DFT results

compound; symmetry; theory; BR (300 K, r2SCAN) [GPa]
TmRh₃B₂; P6/mmm, #191; r²SCAN, Reuss's bound at 300 K; 219.8